Calculated properties

Compound & Theory & Remark & log10 of the forward rate constant in s⁻¹ at 200 °C & log10 of the forward rate constant in s⁻¹ at 300 °C & log10 of the forward rate constant in s⁻¹ at 400 °C & log10(k_rev/s⁻¹) at 300 °C, per site at unit coverages & Reactive sticking coefficient at 300 °C (log10) \\
\hline
elementary step CH3OH* + * → CH2OH* + H* on Ru(10-11) & harmonic transition-state theory on rev-vdW-DF2 & this method missed its lab check on barriers & 7.8 & 8.5 & 9.0 & 4.5 & -0.8 \\
elementary step MoO2Cl2* + * → MoOCl2* + O* on Mo(111) & harmonic transition-state theory on optB88-vdW//rev-vdW-DF2 & the same calculation in rev-vdW-DF2 missed its lab check on barriers; it probably has a faster way to split & 7.9 & 8.8 & 9.5 & 6.7 & 0.0 \\